## LaCl3(10-10), reaction La(tfac)2* + Cl* + Htfac(g) → La(tfac)3* + HCl(g) (tfac = trifluoroacetylacetonate) at a top La atom (originally bonded to 8 Cl), 1.96 nm² cell
HSE06-D3(BJ)//r²SCAN+rVV10 results
remark: not checked against measurements
ΔE_rxn for the ligand-uptake step: 0.19 eV

## dimolybdenum carbide (space group Pbcn, orthorhombic), Li diffusion via vacancies, on Mo's site, paired with a vacancy of Mo, axes a < c < b, rich limits set by the pure elements or spontaneous vacancies, ignoring other compounds
RPBE on r²SCAN geometries results
remark: the same calculation in r2SCAN missed its lab check; diffusion in real samples may be far faster
activation energy for diffusion including vacancy formation in the molybdenum-rich limit: 4.99 eV
activation energy for diffusion including vacancy formation in the carbon-rich limit: 4.72 eV

## sinoite (disilicon dinitride oxide), Ge replacing Si, net spin 1 μB at charge -1 and 0 μB at charge -2
hybrid DFT (HSE06) results
remark: one charge is never the lowest (negative U); it has rearranged away from the named sites; the same atoms are lower as another defect; one vibration describes it poorly; such values missed their lab check
Huang–Rhys factor S for relaxation in charge state -1 from the geometry of charge state -2: 65
effective phonon energy ħΩ in charge state -1, along the -1/-2 configuration coordinate: 32 meV
Huang–Rhys factor S for relaxation in charge state -2 from the geometry of charge state -1: 71
effective phonon energy ħΩ in charge state -2, along the -1/-2 configuration coordinate: 25 meV
free-to-bound emission linewidth at 0 K (hole capture in charge state -2): 0.50 eV

## Ir (space group Fm-3m), Y migration by the vacancy mechanism, on Ir's site, paired with a vacancy of Ir
RPBE on r²SCAN geometries results
remark: the same calculation in r2SCAN missed its lab check on differences between solutes
intrinsic diffusion activation energy (equilibrium vacancies): 3.37 eV
activation energy for diffusion with a frozen-in vacancy concentration: 1.89 eV

## amorphous InGaZnO₄ with 6.9 OH groups/nm², surface Zn atom (bonded to 5 O; 3.2 Å below the adsorbate-free surface's top heavy atom) beside the adsorbed product of the step O-H* + O-AlMeCl* → (O)2AlCl* + CH4 (earlier: AlMe2Cl monomer binds at O-H and loses Me as CH4), coverage 0.86 per nm²
HSE06 ΔSCF on r²SCAN+rVV10 geometries results
remark: its lab check passed, but had no case like this; one small patch, and a learned potential made the glass; the surface is metastable, as it has a lower form; its calibration, in a metal, may not carry over; the product may have lower forms
Zn 2p3/2 binding energy (referenced to the vacuum level of the adsorbate-free surface, calibrated to one measured line): 1026.18 eV

## amorphous multicomponent oxide with In, Ga and Zn cations in a mole ratio of 4:1:1, Zn atom (bonded to 4 O at 1.91 to 2.06 Å), defect-free, quenched sample 6
HSE06 on r²SCAN geometries results
remark: such values missed their lab check; a learned potential made the glass
zinc-67 quadrupolar coupling C_Q: -19.7 MHz

## Mg2 cluster on Ru(0001), lowest form found, unreacted with the surface
RPBE results
remark: the same calculation in r2SCAN+rVV10 missed its lab check
island binding energy per atom with respect to well-separated adatoms (> 0 if bound): -0.03 eV
energy required to detach a single atom from the cluster onto the bare surface as an isolated adatom: -0.07 eV
ΔE per atom relative to bulk metal: -0.61 eV
mean adsorption energy per atom relative to free atoms (positive = exothermic): 1.94 eV

## the reaction Ni(iPr-dad)2* → Ni(CH3CH(CH3)NCHCHNC(CH3)CH3)(iPr-dad)* + H* on Ni/Si-terminated NiSi(111) precovered with 3.9 Cl per nm², 1.54 nm² cell, iPr-dad: 1,4-diisopropyl-1,4-diazabutadiene
harmonic transition-state theory on rev-vdW-DF2 results
remark: this method missed its lab check on clean surfaces' barriers; includes a transfer of charge that depends on the cell, and is probably overstated; the layer rearranges into a higher form than its reference, and a lower one may exist; the search may have missed a lower arrangement of the layer; may be too fast, as any rise to the separated fragments isn't counted
decadic logarithm of the forward rate coefficient in s⁻¹ at 200 °C: 6.8
decadic logarithm of the forward rate coefficient in s⁻¹ at 300 °C: 7.6
decadic logarithm of the forward rate coefficient in s⁻¹ at 400 °C: 8.2

## hydroxylated α-cristobalite SiO₂(101) (4.9 OH/nm², single silanols), etch step (*NH)SiF2(CH3) + HF(g) + NH3(g) → *NH2 + NH3(g) + SiF3(CH3)(g) (HF breaking the last Si-N back bond, with NH3 as the proton's relay), 1.63 nm² cell
r²SCAN+rVV10 results
Δμ⊥ per cell (outward positive, post-step minus pre-step surface, any gas product gone): -0.04 e Å

## AlN (space group P63mc), ordered alloy with B on 1 of 8 Al sites, wurtzite structure, neutral Al7BN8 cell of symmetry P3m1, in tension along [0001], other stresses relaxed
DFT (r2SCAN) results
remark: the structure may change to another form before the highest stress; on a coarse k-mesh that may miss the band edges
band gap at the r2SCAN peak stress (highest occupied to lowest unoccupied level, zero if the solute adds carriers): 2.55 eV

## InGaZnO₄ (space group R3m) with 4% W substitution on the Ga sublattice (4.9×10²⁰ cm⁻³), crystal with Ga and Zn in separate layers, periodic array of neutral dopants, at the undoped r2SCAN lattice, site symmetry 3m, no spin-orbit coupling
DFT (r2SCAN) results
remark: not checked against measurements; another form is close in energy, and other methods may prefer it
doping-induced valence band edge shift (aligned at the host cores): -0.016 eV
valence-band-edge spectral weight after doping: 96 %
projection of the VBM state onto W: 0.1 %
VBM exchange splitting ΔEex (minority − majority): 0.004 eV
host-core-aligned shift of the conduction band minimum (CBM) with doping: 0.003 eV
unfolded spectral weight of the conduction band minimum: 99 %

## plasma-free ALD of Pt metal on Pt(111) by successive pulses of Pt(CH₃)₂(CO)₂, HI and H₂, doses: 10 Pa for 2 s then 100 Pa for 10 s then 100 Pa for 10 s, with 5 s purges
a mean-field microkinetic model on RPBE//rev-vdW-DF2 (worse than guessing on published processes) results
remark: this model missed its lab check; the model has no sink for the precursor's carbon, so any that stays limits growth; saturation is unsure, as dense layers rebuild the surface; self-limited growth, with solid C favoured
net Pt GPC at 100 °C: 1.3 atoms/nm²
net Pt GPC at 200 °C: 2.4 atoms/nm²
net Pt GPC at 300 °C: 2.5 atoms/nm²
net Pt GPC at 400 °C: 2.6 atoms/nm²

## F-covered GaN(0001) having three F atoms for each four uppermost Ga, ligand transfer F* + Si(CH3)4 → CH3* + SiF(CH3)3, which hands CH3 to a top Ga atom (originally bonded to 3 N and 3 F), 1.40 nm² cell
r²SCAN+rVV10 results
remark: other bonds change too; the polar slab has an unscreened field
length of the newly formed C-Ga bond in the product: 1.95 angstrom

## Ga_As defect near the HfO₂-on-GaAs(110) interface, 3.1 Å into the GaAs from interface 1, the upper (110) face of GaAs against HfO2, at a site bonded to 4 Ga
DFT (r2SCAN) results
remark: one site in one model; the same calculation in HSE06 missed its lab check
effective electron correlation energy, U_eff, of the defect in charge state 0: 0.54 eV
effective electron correlation energy, U_eff, of the defect in charge state -1: -0.12 eV

## the gas-phase ion-pair formation e⁻ + RuH(hfac)(CO)2 → RuH(CO)2⁺ + hfac⁻ + e⁻, hfac: hexafluoroacetylacetonato
r²SCAN-D4//ωB97X-D3(BJ) results
remark: not checked against measurements
0 K thermochemical threshold energy: 8.34 eV

## Si0.5Ge0.5(100)-(2×1), with one F on each dimer atom, etch step (*Ge)2(*SiF)GeF + HF(g) → (*Ge)2GeF2 + *SiHF (HF breaking the Ge-Si dimer bond), 1.22 nm² cell
transition-state theory on rev-vdW-DF2//r²SCAN+rVV10 results
remark: r2SCAN+rVV10 missed its lab check on barriers; one random arrangement of the alloy
log10 of the first-order rate constant in s⁻¹ for reaction of the adsorbed reactant at 25 °C: -12.0
log10 of the first-order rate constant in s⁻¹ for reaction of the adsorbed reactant at 250 °C: -1.3
log10 of the first-order rate constant in s⁻¹ for reaction of the adsorbed reactant at 600 °C: 4.4